DFT results

PET-OMAD-S (machine-learned potential) gives K4ZnBiAs [R3m] (+1% biaxial strain in the (10-10) plane, other dimensions held) a strain energy of 0.796 meV/atom and a half-trace of the in-plane stress tensor (compression negative) of 0.314 GPa. MACE-MPA-0+D3(BJ) (machine-learned potential) predicts that MgCu2SnTe4 [I-4] (-1% uniaxial strain along [001]) has a strain energy of 0.193 meV/atom and a uniaxial tensile stress (negative in compression) of -0.209 GPa. GGA-PBEsol predicts that AlInO$_{3}$ [#155] (under biaxial strain of -1% in the (10$\bar{1}$0) plane) has a strain energy of 2.397 meV/atom and a half-trace of the in-plane stress tensor (compression negative) of -3.332 GPa. PBE+D3(BJ) predicts that AlB$_{4}$Ga$_{3}$N$_{4}$P$_{4}$ [#187] (under biaxial strain of +1% in the (0001) plane) has a strain energy of 5.050 meV/atom and a half-trace of the in-plane stress tensor (compression negative) of 5.503 GPa. PET-MAD-S 1.6 (machine-learned potential) gives Ti2IrPtSi4 [Pm] (+1% uniaxial strain along [010], other dimensions held) a strain energy of 0.988 meV/atom and a uniaxial tensile stress (negative in compression) of 2.033 GPa. PET-MAD-S 1.6+D3(BJ) (machine-learned potential) predicts that CuTe$_{2}$Y [#156] (under biaxial strain of +1.2% in the (10$\bar{1}$0) plane) has a strain energy of 2.329 meV/atom and a half-trace of the in-plane stress tensor (compression negative) of 1.126 GPa. PET-OMat-S (machine-learned potential) predicts that L12 PdCu3 [Pm-3m] (+2% biaxial strain in the (001) plane, other dimensions held) has a strain energy of 9.896 meV/atom and a half-trace of the in-plane stress tensor (compression negative) of 5.810 GPa. GFN1-xTB (tight binding) gives Bi$_{8}$Te$_{9}$ [#166] (under biaxial strain of +2% in the (0001) plane) a strain energy of 3.635 meV/atom and a half-trace of the in-plane stress tensor (compression negative) of 0.959 GPa. GGA-PBE predicts that Ba$_{3}$O$_{8}$SrZr$_{2}$ [#38] (+3% [001] uniaxial strain) has a strain energy of 6.753 meV/atom and a uniaxial tensile stress (negative in compression) of 3.968 GPa. CHGNet 0.3.0 (machine-learned potential) gives CdMnTe2 [Cm] (+0.75% biaxial strain in the (001) plane) a strain energy of 0.418 meV/atom and a half-trace of the in-plane stress tensor (compression negative) of 0.287 GPa. GGA-PBE predicts that berlinite-type GaO$_{4}$P ([1$\bar{1}$00]–[0001] shear strain: +1.5%) has a strain energy of 0.355 meV/atom and a shear stress σ$_{s}$ of 0.555 GPa. PBEsol+D3(BJ) gives AlAs$_{3}$Ga$_{2}$ [#119] (under biaxial strain of +2% in the (001) plane) a strain energy of 5.994 meV/atom and a half-trace of the in-plane stress tensor (compression negative) of 2.110 GPa. GGA-PBE predicts that ZnSnO3 [C2/m] (+1.6% biaxial strain in the (100) plane) has a strain energy of 3.220 meV/atom and a half-trace of the in-plane stress tensor (compression negative) of 2.640 GPa. SevenNet-0 (machine-learned potential) predicts that Ti5S8 [C2/m] (+2.4% biaxial strain in the (001) plane) has a strain energy of 6.748 meV/atom and a half-trace of the in-plane stress tensor (compression negative) of 2.374 GPa. WC predicts that MgSnN2 [P3m1] (+1.6% biaxial strain in the (11-20) plane) has a strain energy of 4.663 meV/atom and a half-trace of the in-plane stress tensor (compression negative) of 3.263 GPa. MACE-MPA-0 (machine-learned potential) gives LaFe3Si2 [P6/mmm] (+2.4% biaxial strain in the (0001) plane) a strain energy of 10.47 meV/atom and a half-trace of the in-plane stress tensor (compression negative) of 4.183 GPa. PET-OMat-S+D3(BJ) (machine-learned potential) gives H4MgZnO4 [C2/m] (+1.5% uniaxial strain along [010]) a strain energy of 0.752 meV/atom and a uniaxial tensile stress (negative in compression) of 1.979 GPa. GGA-PBEsol gives wurtzite BeSe (under biaxial strain of +1.5% in the (0001) plane) a strain energy of 4.258 meV/atom and a half-trace of the in-plane stress tensor (compression negative) of 2.700 GPa. DFT-LDA gives GeSiCSn [Pmn21] (+2% uniaxial strain along [001], other dimensions held) a strain energy of 3.860 meV/atom and a uniaxial tensile stress (negative in compression) of 3.502 GPa. PW91 gives body-centered tetragonal OZn (+1% (001) biaxial strain, out-of-plane dimension fixed) a strain energy of 1.746 meV/atom and a half-trace of the in-plane stress tensor (compression negative) of 2.186 GPa. r²SCAN predicts that BiCsF$_{4}$ [#166] ([0001]–[1$\bar{1}$00] shear strain: +0.75%) has a strain energy of 0.076 meV/atom and a shear stress σ$_{s}$ of 0.150 GPa. PBE+D3(BJ) gives Mo$_{2}$S$_{3}$Se [#160] (-3% (0001) biaxial strain, out-of-plane dimension fixed) a strain energy of 29.66 meV/atom and a half-trace of the in-plane stress tensor (compression negative) of -9.291 GPa. PBE+D3(BJ) gives SSb$_{2}$SeTe [#160] (under biaxial strain of +0.75% in the (0001) plane) a strain energy of 0.807 meV/atom and a half-trace of the in-plane stress tensor (compression negative) of 0.649 GPa. PET-OMat-S+D3(BJ) (machine-learned potential) gives As$_{2}$Cl$_{12}$Cs$_{4}$Mn [#166] (+1.5% [1$\bar{1}$00] uniaxial strain) a strain energy of 0.523 meV/atom and a uniaxial tensile stress (negative in compression) of 0.372 GPa.